Computed values

At the LAK on r2SCAN geometries level, an O atom (bonded to 4 Zn; 3.50 Å from the defect) at an O vacancy (charge +2; the missing O was bonded to 1 In, 1 Ga and 2 Zn; nearest metals Zn at 1.6 Å, In at 2.3 Å, Zn at 2.3 Å, Ga at 2.7 Å and In at 3.4 Å) in amorphous InGaZnO4 (cooled at 270 K/ps) (remark: such values missed their lab check; a learned potential made the glass) shows a ¹⁷O NMR quadrupolar coupling parameter C_Q of 3.06 MHz.
At the LAK on r2SCAN geometries level, an O atom (bonded to 3 Zn at 1.88 to 1.96 Å) in amorphous In-Zn oxide (In:Zn = 1:3) (defect-free, quenched sample 1) (remark: such values missed their lab check; a learned potential made the glass; the sign means little, as η is near 1) shows a ¹⁷O NMR quadrupolar coupling parameter C_Q of -3.58 MHz.
According to HSE06 on r2SCAN geometries, an O atom (bonded to 3 Ga; 3.80 Å from the defect) at interstitial H (charge -1; as H on metal; nearest metals Ga at 1.5 Å, Ga at 2.0 Å, Ga at 3.2 Å, Zn at 3.3 Å and Ga at 3.6 Å) in amorphous gallium zinc oxide with an atomic Ga:Zn ratio of 5:1 (remark: such values missed their lab check; a learned potential made the glass; usually not the lowest form at this charge; includes a lasting rearrangement of the glass) has a ¹⁷O NMR quadrupolar coupling parameter C_Q of 4.64 MHz.
According to DFT-r2SCAN, an O atom (bonded to 2 In and 1 Ga; 3.68 Å from the defect) at an O vacancy (charge 0; the missing O was bonded to 2 In, 1 Ga and 1 Zn; nearest metals Ga at 1.6 Å, In at 1.7 Å, Zn at 2.1 Å, In at 2.5 Å and In at 3.5 Å) in amorphous In-Ga-Zn-O (In:Ga:Zn = 2:3:1) (remark: such values missed their lab check; a learned potential made the glass) has a ¹⁷O NMR quadrupolar coupling parameter C_Q of 5.76 MHz and an asymmetry parameter of the nuclear quadrupole interaction of 0.43.
At the HSE06 on r2SCAN geometries level, an O atom (neighbours Zn at 2.09 Å (which has 3 O), In at 2.12 Å (5 O), In at 2.15 Å (6 O), In at 2.20 Å (6 O); 2.58 Å from the defect) at an O vacancy holding one H (charge +1; as H on metal; the missing O was bonded to 1 In, 1 Ga and 2 Zn; nearest metals Zn at 1.8 Å, Zn at 2.1 Å, In at 2.5 Å, Ga at 2.9 Å and Zn at 3.4 Å) in amorphous In-Ga-Zn oxide (In:Ga:Zn = 4:2:3) (remark: such values missed their lab check; a learned potential made the glass) shows a ¹⁷O NMR quadrupolar coupling parameter C_Q of 2.16 MHz and an asymmetry parameter of the nuclear quadrupole interaction of 0.57.
At the HSE06 on r2SCAN geometries level, an O atom (bonded to 2 In and 2 Zn; 3.39 Å from the defect) at an O vacancy (charge 0; the missing O was bonded to 3 In; nearest metals In at 1.4 Å, In at 2.1 Å, In at 2.4 Å, In at 3.3 Å and In at 3.3 Å) in amorphous indium zinc oxide with an atomic In:Zn ratio of 2:1 (remark: such values missed their lab check; a learned potential made the glass) shows a ¹⁷O NMR quadrupolar coupling parameter C_Q of 2.63 MHz.
At the HSE06 on r2SCAN geometries level, an O atom (bonded to 2 Ga and 1 Zn; 2.66 Å from the defect) at interstitial H (charge +1; as a hydroxyl; nearest metals Ga at 2.4 Å, Zn at 2.4 Å, Zn at 2.4 Å, Zn at 2.7 Å and Zn at 2.9 Å) in amorphous gallium zinc oxide with an atomic Ga:Zn ratio of 1:2 (remark: such values missed their lab check; a learned potential made the glass; includes a lasting rearrangement of the glass) shows a ¹⁷O NMR quadrupolar coupling parameter C_Q of 6.06 MHz.
According to LAK on r2SCAN geometries, an O atom (bonded to 1 In and 3 Zn; 3.16 Å from the defect) at an O vacancy (charge +2; the missing O was bonded to 3 In and 1 Zn; nearest metals In at 2.4 Å, Zn at 2.5 Å, In at 2.6 Å, In at 2.6 Å and In at 3.4 Å) in amorphous In-Ga-Zn-O (In:Ga:Zn = 2:1:1) (remark: such values missed their lab check; a learned potential made the glass) has a ¹⁷O NMR quadrupolar coupling parameter C_Q of -3.66 MHz.
According to DFT-r2SCAN, an O atom (of a hydroxyl; neighbours Zn at 2.01 Å (which has 4 O), Ga at 2.19 Å (5 O), In at 2.21 Å (6 O); H at 0.980 Å; 0.98 Å from the defect) at interstitial H (charge +1; as a hydroxyl; nearest metals Zn at 2.3 Å, In at 2.3 Å, Zn at 2.4 Å, Ga at 2.7 Å and Zn at 3.0 Å) in amorphous In-Ga-Zn-O (In:Ga:Zn = 2:1:3) (remark: such values missed their lab check; a learned potential made the glass) has a ¹⁷O NMR quadrupolar coupling parameter C_Q of -4.96 MHz and an asymmetry parameter of the nuclear quadrupole interaction of 0.44.
According to LAK on r2SCAN geometries, an O atom (bonded to 2 Ga; 1.70 Å from the defect) at interstitial H (charge -1; as a hydroxyl; nearest metals Ga at 2.3 Å, Zn at 2.6 Å, Ga at 2.7 Å, Zn at 2.9 Å and Zn at 3.3 Å) in amorphous In-Ga-Zn-O (In:Ga:Zn = 1:3:2) (remark: such values missed their lab check; a learned potential made the glass; metals trap two of the electrons, and in HSE06 such forms are almost never as stable as charge +1) has a ¹⁷O NMR quadrupolar coupling parameter C_Q of 3.89 MHz.
According to LAK on r2SCAN geometries, an O atom (bonded to 3 In and 1 Ga; 3.22 Å from the defect) at interstitial H (charge -1; as a hydroxyl; nearest metals In at 2.3 Å, Zn at 2.4 Å, In at 2.6 Å, In at 2.7 Å and In at 3.4 Å) in amorphous In-Ga-Zn-O (In:Ga:Zn = 4:1:1) (remark: such values missed their lab check; a learned potential made the glass; it may ionize in a larger cell; metals trap two of the electrons, and in HSE06 such forms are almost never as stable as charge +1; includes a lasting rearrangement of the glass) has a ¹⁷O NMR quadrupolar coupling parameter C_Q of 3.31 MHz.
According to HSE06 on r2SCAN geometries, an O atom (bonded to 2 In and 2 Ga; 3.77 Å from the defect) at interstitial H (charge -1; as a hydroxyl; nearest metals Ga at 2.4 Å, Zn at 2.6 Å, Zn at 2.6 Å, In at 2.8 Å and Ga at 2.9 Å) in amorphous In-Ga-Zn-O (In:Ga:Zn = 2:2:1) (remark: such values missed their lab check; a learned potential made the glass; it may ionize in a larger cell; metals trap two of the electrons, and in HSE06 such forms are almost never as stable as charge +1) has a ¹⁷O NMR quadrupolar coupling parameter C_Q of -1.59 MHz.
At the LAK on r2SCAN geometries level, an O atom (bonded to 1 Ga and 2 Zn; 3.77 Å from the defect) at interstitial H (charge -1; as a hydroxyl; nearest metals Zn at 2.4 Å, Zn at 2.4 Å, Zn at 2.6 Å, Zn at 2.6 Å and Zn at 2.7 Å) in amorphous gallium zinc oxide with an atomic Ga:Zn ratio of 1:5 (remark: such values missed their lab check; a learned potential made the glass; metals trap two of the electrons, and in HSE06 such forms are almost never as stable as charge +1; includes a lasting rearrangement of the glass) shows a ¹⁷O NMR quadrupolar coupling parameter C_Q of 4.30 MHz.
At the HSE06 on r2SCAN geometries level, an O atom (of a hydroxyl; neighbours Zn at 1.99 Å (which has 4 O), Zn at 2.00 Å (4 O), Zn at 2.08 Å (4 O); H at 0.977 Å; 0.98 Å from the defect) at interstitial H (charge +1; as a hydroxyl; nearest metals Zn at 2.5 Å, Zn at 2.5 Å, Zn at 2.5 Å, Zn at 2.6 Å and Zn at 2.7 Å) in amorphous indium zinc oxide with an atomic In:Zn ratio of 1:5 (remark: such values missed their lab check; a learned potential made the glass) shows a ¹⁷O NMR quadrupolar coupling parameter C_Q of -5.69 MHz and an asymmetry parameter of the nuclear quadrupole interaction of 0.22.
At the DFT-r2SCAN level, an O atom (bonded to 3 Ga; 3.69 Å from the defect) (the lower in coupling of 2 such) at interstitial H (charge -1; as H on metal; nearest metals Ga at 1.5 Å, Ga at 2.9 Å, Ga at 2.9 Å, Ga at 3.0 Å and Ga at 3.3 Å) in amorphous form of Ga2O3 (remark: such values missed their lab check; a learned potential made the glass; usually not the lowest form at this charge) shows a ¹⁷O NMR quadrupolar coupling parameter C_Q of 5.01 MHz and an asymmetry parameter of the nuclear quadrupole interaction of 0.59.
At the LAK on r2SCAN geometries level, an O atom (bonded to 4 Zn at 1.91 to 2.01 Å) in amorphous In-Ga-Zn-O (In:Ga:Zn = 1:1:2) (quenched, defect-free, sample ID 1) (remark: such values missed their lab check; a learned potential made the glass; the sign means little, as η is near 1) shows a ¹⁷O NMR quadrupolar coupling parameter C_Q of -0.67 MHz.
At the DFT-r2SCAN level, an O atom (bonded to 2 In and 2 Zn at 1.92 to 2.23 Å) in amorphous In-Ga-Zn-O (In:Ga:Zn = 3:1:2) (quenched, defect-free, sample ID 2) (remark: such values missed their lab check; a learned potential made the glass) shows a ¹⁷O NMR quadrupolar coupling parameter C_Q of -1.77 MHz and an asymmetry parameter of the nuclear quadrupole interaction of 0.40.
According to LAK on r2SCAN geometries, an O atom (bonded to 2 In and 2 Zn at 1.97 to 2.18 Å) in amorphous In-Ga-Zn-O (In:Ga:Zn = 5:1:3) (quenched, defect-free, sample ID 2) (remark: such values missed their lab check; a learned potential made the glass) has a ¹⁷O NMR quadrupolar coupling parameter C_Q of 2.28 MHz.
At the HSE06 on r2SCAN geometries level, an O atom (bonded to 2 In and 2 Zn; 2.93 Å from the defect) at an O vacancy (charge +2; the missing O was bonded to 4 In; nearest metals In at 2.1 Å, In at 2.2 Å, In at 2.4 Å, In at 2.8 Å and In at 3.6 Å) in amorphous indium zinc oxide with an atomic In:Zn ratio of 5:1 (remark: such values missed their lab check; a learned potential made the glass) shows a ¹⁷O NMR quadrupolar coupling parameter C_Q of -3.16 MHz.
According to LAK on r2SCAN geometries, an O atom (bonded to 1 In and 2 Zn; 2.83 Å from the defect) at an O vacancy holding two H (charge 0; as two H on metals; the missing O was bonded to 1 Ga and 3 Zn; nearest metals Zn at 1.7 Å, Zn at 1.9 Å, Zn at 1.9 Å, Ga at 2.4 Å and In at 3.5 Å) in amorphous In-Ga-Zn-O (In:Ga:Zn = 1:2:1) (remark: such values missed their lab check; a learned potential made the glass; includes a lasting rearrangement of the glass) has a ¹⁷O NMR quadrupolar coupling parameter C_Q of 3.67 MHz.
At the DFT-r2SCAN level, an O atom (bonded to 3 In and 1 Ga; 2.58 Å from the defect) at an O vacancy (charge +2; the missing O was bonded to 4 In; nearest metals In at 2.4 Å, Ga at 2.4 Å, In at 2.6 Å, In at 2.7 Å and In at 2.7 Å) in amorphous In-Ga-Zn-O (In:Ga:Zn = 3:1:1) (remark: such values missed their lab check; a learned potential made the glass; the structure isn't a minimum in HSE06) shows a ¹⁷O NMR quadrupolar coupling parameter C_Q of 1.84 MHz and an asymmetry parameter of the nuclear quadrupole interaction of 0.81.
According to LAK on r2SCAN geometries, an O atom (bonded to 2 In and 1 Ga at 1.81 to 2.12 Å) in amorphous indium gallium oxide with an atomic In:Ga ratio of 2:1 (quenched, defect-free, sample ID 1) (remark: such values missed their lab check; a learned potential made the glass) has a ¹⁷O NMR quadrupolar coupling parameter C_Q of 4.91 MHz.
According to LAK on r2SCAN geometries, an O atom (bonded to 4 In; 2.83 Å from the defect) (the higher in coupling of 2 such) at an O vacancy holding one H (charge +1; as H on metal; the missing O was bonded to 4 In; nearest metals In at 1.9 Å, In at 2.2 Å, In at 2.3 Å, In at 2.5 Å and In at 3.7 Å) in amorphous In2O3 (remark: such values missed their lab check; a learned potential made the glass; the sign means little, as η is near 1) has a ¹⁷O NMR quadrupolar coupling parameter C_Q of 2.66 MHz.